Mg2Rh (I4/mcm), Cd_Mg center, 1 in 16; AM05; density of states within about 0.4 eV of the Fermi level: 0.426 states/eV per atom
ordered TiTa0.75Nb0.25C2 (C2/m), P_C center (site 2 of 4), 12.5% P; r2SCAN; density of states within about 0.4 eV of the Fermi level: 0.343 states/eV per atom
CaPd6As4 (P-6m2); r2SCAN; density of states within about 0.4 eV of the Fermi level: 0.504 states/eV per atom
Y2Sc4Ge3O2 (I4/mmm), Si_Ge center (9-fold site), 16.7% Si; HSE06; density of states within about 0.4 eV of the Fermi level: 0.423 states/eV per atom
MnRu4FeGa2 (P4/mmm); r²SCAN+rVV10; density of states within about 0.4 eV of the Fermi level: 0.599 states/eV per atom; largest spin moment on one atom: 3.030 μB
Ca3Co4Si4 (I-42m); r2SCAN; density of states within about 0.4 eV of the Fermi level: 0.525 states/eV per atom
B11 TiAu, Rh_Au center, 1 in 16; PBEsol; density of states within about 0.4 eV of the Fermi level: 0.649 states/eV per atom
ThNp3O4Se4 (I4mm); PBEsol (remark: doubtful); density of states within about 0.4 eV of the Fermi level: 1.359 states/eV per atom; spin polarisation near the Fermi level: 98.44 %
C15b MgLaNi4; PBEsol; density of states within about 0.4 eV of the Fermi level: 0.862 states/eV per atom
LiNbO3-type LiReO3, Re_Li (q = 0) center, 40-atom cell; r2SCAN; density of states within about 0.4 eV of the Fermi level: 0.452 states/eV per atom
niobium monoxide (Pm-3m), Gd_Nb center, 1 in 12; r2SCAN; density of states within about 0.4 eV of the Fermi level: 0.301 states/eV per atom; spin polarisation near the Fermi level: -1.25 %; net spin moment of the cell: 6.965 μB; largest spin moment on one atom: 6.840 μB
PtNi3GeSi3 (R3), Al_Ge center, 1 in 4; SG4 (remark: doubtful: the average over energy may be far from the value at the Fermi level itself, and can even change the other way); density of states within about 0.4 eV of the Fermi level: 0.384 states/eV per atom
Zr2VCN2 (P3m1), Mn substituting for V, 1 in 4; r2SCAN; density of states within about 0.4 eV of the Fermi level: 0.281 states/eV per atom; spin polarisation near the Fermi level: -0.36 %; net spin moment of the cell: 4.499 μB; largest spin moment on one atom: 3.047 μB
Ta3Pd (Pm-3n), neutral Pd vacancy, 32-atom cell; r²SCAN-L; density of states within about 0.4 eV of the Fermi level: 0.963 states/eV per atom
Na3CaTa4N8 (R-3m); r2SCAN; density of states within about 0.4 eV of the Fermi level: 0.190 states/eV per atom; energy of mixing from CaTaN2 and NaTaN2 in the R-3m structure: -6.926 meV/atom
IrPtSi4 (Fddd), Al substituting for Si, 1 in 16; r2SCAN; density of states within about 0.4 eV of the Fermi level: 0.229 states/eV per atom